sodium silver chloride NaAgCl4 (P2_1/c)
functional: PBEsol, with HSE06's band energies
acoustic-mode share of the resistance to electron transport, to the nearest 5 percent: 5 %
electron momentum relaxation time: 8 fs
μn from full matrix elements, maximum over axes: 15 cm²/Vs
n-type Seebeck coefficient magnitude predicted by that model for 10¹⁸ carriers/cm³: 530 μV K⁻¹
DOS effective mass m*d of electrons with HSE06 band energies: 1.57 m_0
electron mobility weighted by the density-of-states effective mass to the power 3/2: 21 cm²/Vs

Cu2MgSiTe4 (I-42m)
functional: PBEsol, with HSE06's band energies
acoustic-mode share of the resistance to electron transport, to the nearest 5 percent: 5 %
electron momentum relaxation time: 67 fs
μn from full matrix elements, maximum over axes: 330 cm²/Vs
n-type Seebeck coefficient magnitude predicted by that model for 10¹⁸ carriers/cm³: 390 μV K⁻¹
DOS effective mass m*d of electrons with HSE06 band energies: 0.65 m_0
μe ⊥ c (tetragonal, trigonal or hexagonal): 330 cm²/Vs

Ga4As3P (P-43m)
functional: PBEsol, with HSE06's band energies
acoustic-mode share of the resistance to electron transport, to the nearest 5 percent: 10 %
electron momentum relaxation time: 340 fs
μn from full matrix elements, maximum over axes: 7000 cm²/Vs
n-type Seebeck coefficient magnitude predicted by that model for 10¹⁸ carriers/cm³: 150 μV K⁻¹
DOS effective mass m*d of electrons with HSE06 band energies: 0.09 m_0
electron mobility weighted by the density-of-states effective mass to the power 3/2: 180 cm²/Vs

GaCu2BS4 (I-4)
functional: PBEsol, with HSE06's band energies
acoustic-mode share of the resistance to electron transport, to the nearest 5 percent: 10 %
electron momentum relaxation time: 54 fs
μn from full matrix elements, maximum over axes: 220 cm²/Vs
n-type Seebeck coefficient magnitude predicted by that model for 10¹⁸ carriers/cm³: 410 μV K⁻¹
DOS effective mass m*d of electrons with HSE06 band energies: 0.76 m_0
μe ⊥ c (tetragonal, trigonal or hexagonal): 220 cm²/Vs

rubidium oxide Rb2O2 (Immm)
functional: PBEsol, with HSE06's band energies
acoustic-mode share of the resistance to electron transport, to the nearest 5 percent: 0.00 %
electron momentum relaxation time: 8 fs
μn from full matrix elements, maximum over axes: 22 cm²/Vs
n-type Seebeck coefficient magnitude predicted by that model for 10¹⁸ carriers/cm³: 460 μV K⁻¹
DOS effective mass m*d of electrons with HSE06 band energies: 1.17 m_0
electron mobility weighted by the density-of-states effective mass to the power 3/2: 24 cm²/Vs

silver mercury aluminum sulfide AgHg2AlS4 (I-42m)
functional: PBEsol, with HSE06's band energies
acoustic-mode share of the resistance to electron transport, to the nearest 5 percent: 5 %
electron momentum relaxation time: 35 fs
μn from full matrix elements, maximum over axes: 360 cm²/Vs
n-type Seebeck coefficient magnitude predicted by that model for 10¹⁸ carriers/cm³: 250 μV K⁻¹
DOS effective mass m*d of electrons with HSE06 band energies: 0.17 m_0
μe ⊥ c (tetragonal, trigonal or hexagonal): 330 cm²/Vs

PbCl2-type BaBrCl (Pnma)
functional: PBEsol, with HSE06's band energies
acoustic-mode share of the resistance to electron transport, to the nearest 5 percent: 0.00 %
electron momentum relaxation time: 6 fs
μn from full matrix elements, maximum over axes: 16 cm²/Vs
n-type Seebeck coefficient magnitude predicted by that model for 10¹⁸ carriers/cm³: 420 μV K⁻¹
DOS effective mass m*d of electrons with HSE06 band energies: 0.61 m_0
percentage of hole resistivity due to acoustic phonon scattering (rounded to the nearest 5%): 0.00 %

cadmium thiogallate (Ga2CdS4)
functional: PBEsol, with HSE06's band energies
acoustic-mode share of the resistance to electron transport, to the nearest 5 percent: 5 %
electron momentum relaxation time: 38 fs
μn from full matrix elements, maximum over axes: 280 cm²/Vs
n-type Seebeck coefficient magnitude predicted by that model for 10¹⁸ carriers/cm³: 270 μV K⁻¹
DOS effective mass m*d of electrons with HSE06 band energies: 0.24 m_0
μe ⊥ c (tetragonal, trigonal or hexagonal): 280 cm²/Vs

lithium barium tin telluride Li2BaSnTe4 (I-42m)
functional: PBEsol, with HSE06's band energies
acoustic-mode share of the resistance to electron transport, to the nearest 5 percent: 0.00 %
electron momentum relaxation time: 24 fs
μn from full matrix elements, maximum over axes: 130 cm²/Vs
n-type Seebeck coefficient magnitude predicted by that model for 10¹⁸ carriers/cm³: 340 μV K⁻¹
DOS effective mass m*d of electrons with HSE06 band energies: 0.32 m_0
μe ⊥ c (tetragonal, trigonal or hexagonal): 120 cm²/Vs

ZnAlSbTe (R3m)
functional: PBEsol, with HSE06's band energies
acoustic-mode share of the resistance to electron transport, to the nearest 5 percent: 10 %
electron momentum relaxation time: 130 fs
μn from full matrix elements, maximum over axes: 1500 cm²/Vs
n-type Seebeck coefficient magnitude predicted by that model for 10¹⁸ carriers/cm³: 220 μV K⁻¹
DOS effective mass m*d of electrons with HSE06 band energies: 0.14 m_0
μe ⊥ c (tetragonal, trigonal or hexagonal): 1400 cm²/Vs

Al5As3Se3 (Pmm2)
functional: PBEsol, with HSE06's band energies
acoustic-mode share of the resistance to electron transport, to the nearest 5 percent: 10 %
electron momentum relaxation time: 41 fs
μn from full matrix elements, maximum over axes: 190 cm²/Vs
n-type Seebeck coefficient magnitude predicted by that model for 10¹⁸ carriers/cm³: 400 μV K⁻¹
DOS effective mass m*d of electrons with HSE06 band energies: 0.59 m_0
percentage of hole resistivity due to acoustic phonon scattering (rounded to the nearest 5%): 5 %

silver zinc indium sulfide AgZn2InS4 (I-4), carriers: electrons
functional: PBEsol, with HSE06's band energies
acoustic-mode share of the resistance to electron transport, to the nearest 5 percent: 0.00 %
DOS effective mass m*d of electrons with HSE06 band energies: 0.19 m_0

spinel Al2CdSe4
functional: PBEsol, with HSE06's band energies
acoustic-mode share of the resistance to electron transport, to the nearest 5 percent: 0.00 %
electron momentum relaxation time: 77 fs
μn from full matrix elements, maximum over axes: 1100 cm²/Vs
n-type Seebeck coefficient magnitude predicted by that model for 10¹⁸ carriers/cm³: 190 μV K⁻¹
DOS effective mass m*d of electrons with HSE06 band energies: 0.12 m_0
electron mobility weighted by the density-of-states effective mass to the power 3/2: 44 cm²/Vs

SnZnAsP (I2_12_12_1)
functional: PBEsol, with HSE06's band energies
acoustic-mode share of the resistance to electron transport, to the nearest 5 percent: 5 %
electron momentum relaxation time: 480 fs
μn from full matrix elements, maximum over axes: 11000 cm²/Vs
n-type Seebeck coefficient magnitude predicted by that model for 10¹⁸ carriers/cm³: 140 μV K⁻¹
DOS effective mass m*d of electrons with HSE06 band energies: 0.08 m_0
electron mobility weighted by the density-of-states effective mass to the power 3/2: 220 cm²/Vs

magnesium zinc sulfide MgZnS2 (P-4m2)
functional: PBEsol, with HSE06's band energies
acoustic-mode share of the resistance to electron transport, to the nearest 5 percent: 5 %
electron momentum relaxation time: 42 fs
μn from full matrix elements, maximum over axes: 300 cm²/Vs
n-type Seebeck coefficient magnitude predicted by that model for 10¹⁸ carriers/cm³: 260 μV K⁻¹
DOS effective mass m*d of electrons with HSE06 band energies: 0.24 m_0
μe ⊥ c (tetragonal, trigonal or hexagonal): 300 cm²/Vs

barium calcium gallium oxide BaCaGa4O8 (Imm2)
functional: PBEsol, with HSE06's band energies
acoustic-mode share of the resistance to electron transport, to the nearest 5 percent: 5 %
electron momentum relaxation time: 12 fs
μn from full matrix elements, maximum over axes: 59 cm²/Vs
n-type Seebeck coefficient magnitude predicted by that model for 10¹⁸ carriers/cm³: 330 μV K⁻¹
DOS effective mass m*d of electrons with HSE06 band energies: 0.37 m_0
electron mobility weighted by the density-of-states effective mass to the power 3/2: 13 cm²/Vs

cesium barium bromide Cs2BaBr4 (I-42d)
functional: PBEsol, with HSE06's band energies
acoustic-mode share of the resistance to electron transport, to the nearest 5 percent: 5 %
electron momentum relaxation time: 6 fs
μn from full matrix elements, maximum over axes: 29 cm²/Vs
n-type Seebeck coefficient magnitude predicted by that model for 10¹⁸ carriers/cm³: 360 μV K⁻¹
DOS effective mass m*d of electrons with HSE06 band energies: 0.34 m_0
percentage of hole resistivity due to acoustic phonon scattering (rounded to the nearest 5%): 5 %

Ca2Ge3O8 (C2/m)
functional: PBEsol, with HSE06's band energies
acoustic-mode share of the resistance to electron transport, to the nearest 5 percent: 5 %
electron momentum relaxation time: 35 fs
μn from full matrix elements, maximum over axes: 190 cm²/Vs
n-type Seebeck coefficient magnitude predicted by that model for 10¹⁸ carriers/cm³: 320 μV K⁻¹
DOS effective mass m*d of electrons with HSE06 band energies: 0.39 m_0
electron mobility weighted by the density-of-states effective mass to the power 3/2: 38 cm²/Vs

chalcopyrite SnMgAs2
functional: PBEsol, with HSE06's band energies
acoustic-mode share of the resistance to electron transport, to the nearest 5 percent: 0.00 %
electron momentum relaxation time: 240 fs
μn from full matrix elements, maximum over axes: 4100 cm²/Vs
n-type Seebeck coefficient magnitude predicted by that model for 10¹⁸ carriers/cm³: 170 μV K⁻¹
DOS effective mass m*d of electrons with HSE06 band energies: 0.09 m_0
μe ⊥ c (tetragonal, trigonal or hexagonal): 4100 cm²/Vs

magnesium cadmium sulfide MgCd3S4 (P-43m)
functional: PBEsol, with HSE06's band energies
acoustic-mode share of the resistance to electron transport, to the nearest 5 percent: 5 %
electron momentum relaxation time: 36 fs
μn from full matrix elements, maximum over axes: 290 cm²/Vs
n-type Seebeck coefficient magnitude predicted by that model for 10¹⁸ carriers/cm³: 250 μV K⁻¹
DOS effective mass m*d of electrons with HSE06 band energies: 0.21 m_0
percentage of hole resistivity due to acoustic phonon scattering (rounded to the nearest 5%): 15 %

Ga2S3 (Imm2)
functional: PBEsol, with HSE06's band energies
acoustic-mode share of the resistance to electron transport, to the nearest 5 percent: 10 %
electron momentum relaxation time: 31 fs
μn from full matrix elements, maximum over axes: 210 cm²/Vs
n-type Seebeck coefficient magnitude predicted by that model for 10¹⁸ carriers/cm³: 290 μV K⁻¹
DOS effective mass m*d of electrons with HSE06 band energies: 0.27 m_0
electron mobility weighted by the density-of-states effective mass to the power 3/2: 27 cm²/Vs

CdLaSbO (P4/nmm)
functional: PBEsol, with HSE06's band energies
acoustic-mode share of the resistance to electron transport, to the nearest 5 percent: 15 %
electron momentum relaxation time: 18 fs
μn from full matrix elements, maximum over axes: 41 cm²/Vs
n-type Seebeck coefficient magnitude predicted by that model for 10¹⁸ carriers/cm³: 520 μV K⁻¹
DOS effective mass m*d of electrons with HSE06 band energies: 2.06 m_0
μe ⊥ c (tetragonal, trigonal or hexagonal): 21 cm²/Vs

BaIBr (Pnma)
functional: PBEsol, with HSE06's band energies
acoustic-mode share of the resistance to electron transport, to the nearest 5 percent: 0.00 %
electron momentum relaxation time: 7 fs
μn from full matrix elements, maximum over axes: 24 cm²/Vs
n-type Seebeck coefficient magnitude predicted by that model for 10¹⁸ carriers/cm³: 410 μV K⁻¹
DOS effective mass m*d of electrons with HSE06 band energies: 0.52 m_0
percentage of hole resistivity due to acoustic phonon scattering (rounded to the nearest 5%): 0.00 %

monoclinic Cu2SiS3 (Cc)
functional: PBEsol, with HSE06's band energies
acoustic-mode share of the resistance to electron transport, to the nearest 5 percent: 10 %
electron momentum relaxation time: 100 fs
μn from full matrix elements, maximum over axes: 670 cm²/Vs
n-type Seebeck coefficient magnitude predicted by that model for 10¹⁸ carriers/cm³: 290 μV K⁻¹
DOS effective mass m*d of electrons with HSE06 band energies: 0.31 m_0
electron mobility weighted by the density-of-states effective mass to the power 3/2: 98 cm²/Vs